1. MnPtNi<sub>4</sub> in Cmmm, +0.75% uniaxial strain along [100]: DFT-r2SCAN lowest optical phonon at the zone centre (negative if imaginary) 136.9 cm⁻¹
2. Cs2SeF2Cl4 in I4/mmm, +2.25% uniaxial strain along [110]: DFT-HSE06 lowest optical phonon at the zone centre (negative if imaginary) -29.14 cm⁻¹
3. Fe<sub>7</sub>Ga in I4/mmm, +1.5% biaxial strain in the (110) plane: MACE-MPA-0 (machine-learned potential) lowest optical phonon at the zone centre (negative if imaginary) 146.8 cm⁻¹
4. Ag<sub>4</sub>NiAu in P4/mmm: MACE-MPA-0 (machine-learned potential) lowest optical phonon at the zone centre (negative if imaginary) 46.44 cm⁻¹
5. HRhSe2 in Pmn2_1: r²SCAN+D3(BJ) lowest optical phonon at the zone centre (negative if imaginary) 55.04 cm⁻¹
6. VMoSSe3 in P3m1, on the lattice of TaMoSSe3: r²SCAN+D3(BJ) lowest optical phonon at the zone centre (negative if imaginary) 23.30 cm⁻¹
7. BaCaZnAg in Amm2: DFT-PBEsol lowest optical phonon at the zone centre (negative if imaginary) 76.49 cm⁻¹, electron-phonon coupling constant λ 0.327, electrons' mean free path at 300 K 6.571 nm
8. AlZrZn<sub>2</sub> in Amm2: DFT-PBEsol lowest optical phonon at the zone centre (negative if imaginary) 65.68 cm⁻¹
9. Cs<sub>2</sub>CaO<sub>2</sub> in P-3m1: DFT-PBEsol lowest optical phonon at the zone centre (negative if imaginary) 43.99 cm⁻¹, mean electronic relative permittivity 4.954, mean lattice thermal conductivity at 300 K 1.962 W/(m K), lattice thermal conductivity across the c axis at 300 K 2.713 W/(m K), lattice thermal conductivity along the c axis at 300 K 0.460 W/(m K), mean lattice thermal conductivity at 300 K with a single isotope of each element 1.962 W/(m K)
10. Sc<sub>2</sub>Te in P4/nmm: MACE-MPA-0 (machine-learned potential) lowest optical phonon at the zone centre (negative if imaginary) 55.43 cm⁻¹
11. ordered In<sub>0.75</sub>Ga<sub>0.25</sub>Te in R3m: HSE06+D3(BJ) lowest optical phonon at the zone centre (negative if imaginary) 21.94 cm⁻¹
12. LiCuTe in F-43m: SG4 lowest optical phonon at the zone centre (negative if imaginary) 120.4 cm⁻¹, birefringence (extraordinary less ordinary index) 0.000
13. La<sub>2</sub>Ag<sub>2</sub>Al in Immm, on the lattice of Ca2Ag2Al: DFT-HSE06 lowest optical phonon at the zone centre (negative if imaginary) 65.04 cm⁻¹
14. NaCdIrH<sub>6</sub> in F-43m: PET-OMat-S (machine-learned potential) lowest optical phonon at the zone centre (negative if imaginary) 54.03 cm⁻¹
15. Rh<sub>2</sub>ZnAl in Fm-3m, +1% uniaxial strain along [001]: DFT-r2SCAN lowest optical phonon at the zone centre (negative if imaginary) 197.3 cm⁻¹
16. Heusler MnFe<sub>2</sub>Si, +1.6% biaxial strain in the (110) plane, other dimensions held: DFT-HSE06 (remark: doubtful) lowest optical phonon at the zone centre (negative if imaginary) -715.3 cm⁻¹
17. VWGe<sub>2</sub>Si<sub>2</sub> in P4mm: PET-OMAD-S (machine-learned potential) lowest optical phonon at the zone centre (negative if imaginary) 136.1 cm⁻¹
18. Ba<sub>4</sub>Mg<sub>2</sub>BiAsSb<sub>2</sub> in Pm: DFT-PBEsol lowest optical phonon at the zone centre (negative if imaginary) 43.87 cm⁻¹
19. antiperovskite Ca3AuN: optB88-vdW lowest optical phonon at the zone centre (negative if imaginary) 73.51 cm⁻¹
20. AgHg<sub>2</sub>GaS<sub>4</sub> in I-42m, +1% biaxial strain in the (001) plane: DFT-r2SCAN lowest optical phonon at the zone centre (negative if imaginary) 25.19 cm⁻¹
21. SrUO<sub>4</sub> in R-3m: PBEsol+U lowest optical phonon at the zone centre (negative if imaginary) 128.6 cm⁻¹, mean electronic relative permittivity 5.420, long-wavelength refractive index (mean over directions) 2.328, birefringence (extraordinary less ordinary index) -0.211
22. Sr<sub>3</sub>NF<sub>3</sub> in P2<sub>1</sub>/m, on the lattice of Ba3NF3: DFT-r2SCAN lowest optical phonon at the zone centre (negative if imaginary) -47.19 cm⁻¹
23. ZrSnNi4 in F-43m, at 2.5 GPa: HSE12s lowest optical phonon at the zone centre (negative if imaginary) -85.30 cm⁻¹
24. AgCuCl6 in R-3: SevenNet-l3i5 (machine-learned potential) (remark: doubtful: it relaxed to a cell whose proportions differ from the given one's by over 8%) lowest optical phonon at the zone centre (negative if imaginary) -76.56 cm⁻¹
25. MgZr<sub>3</sub>N in Pm-3m: DFT-PBEsol lowest optical phonon at the zone centre (negative if imaginary) 175.2 cm⁻¹, electron-phonon coupling constant λ 0.304, electrons' mean free path at 300 K 6.053 nm
26. ordered Sc<sub>0.4</sub>In<sub>0.6</sub>N in Imm2: DFT-PBEsol lowest optical phonon at the zone centre (negative if imaginary) 77.28 cm⁻¹
27. C40 VSi2 in P6222, +2.25% shear strain between [11-20] and [1-100]: DFT-r2SCAN lowest optical phonon at the zone centre (negative if imaginary) 158.2 cm⁻¹
28. InGa5P5Sb in P3m1: DFT-PBEsol lowest optical phonon at the zone centre (negative if imaginary) 34.63 cm⁻¹
29. CdSiN<sub>2</sub> in I-42d, -1.2% biaxial strain in the (001) plane: DFT-PBEsol lowest optical phonon at the zone centre (negative if imaginary) 127.0 cm⁻¹, mean electronic relative permittivity 5.764, long-wavelength refractive index (mean over directions) 2.401, birefringence (extraordinary less ordinary index) -0.069
30. PbTe in P6<sub>3</sub>/mmc, +2.4% biaxial strain in the (11-20) plane: rev-vdW-DF2 lowest optical phonon at the zone centre (negative if imaginary) -51.49 cm⁻¹
31. V<sub>2</sub>Ir<sub>3</sub>Mg in P4/mmm: SevenNet-l3i5 (machine-learned potential) lowest optical phonon at the zone centre (negative if imaginary) 70.20 cm⁻¹
32. CaMg<sub>2</sub>P<sub>2</sub> in P-3m1, -2.4% uniaxial strain along [0001]: PET-OMat-S (machine-learned potential) lowest optical phonon at the zone centre (negative if imaginary) 162.2 cm⁻¹, mean lattice thermal conductivity at 300 K 7.180 W/(m K), lattice thermal conductivity across the c axis at 300 K 7.264 W/(m K), lattice thermal conductivity along the c axis at 300 K 7.011 W/(m K), mean lattice thermal conductivity at 300 K with a single isotope of each element 7.333 W/(m K)